{"compound": "vapor-phase conversion of Sn(CH₃)₃Cl and Al(CH₃)₃ into Sn(CH₃)₄ and Al(CH₃)₂Cl by exchange of ligands", "method": "ωB97M-V//ωB97X-D3(BJ)", "remark": "not checked against measurements", "ΔrH(298 K) [kJ mol⁻¹]": -43.8, "molar Gibbs energy change on reaction at 100 °C and a pressure of 1 bar [kJ mol⁻¹]": -41.3, "molar Gibbs energy change on reaction at 200 °C and a pressure of 1 bar [kJ mol⁻¹]": -41.0, "molar Gibbs energy change on reaction at 300 °C and a pressure of 1 bar [kJ mol⁻¹]": -40.6, "molar Gibbs energy change on reaction at 400 °C and a pressure of 1 bar [kJ mol⁻¹]": -40.3}
{"compound": "gas-phase protolysis Ti(N(CH3)2)3Cp + HCl → Ti(N(CH3)2)3Cl + CpH", "method": "PBE0-D3(BJ)//ωB97X-D3(BJ)", "remark": "the same calculation in ωB97M-V missed its lab check on transition metals' reaction enthalpies", "ΔrH(298 K) [kJ mol⁻¹]": -56.1}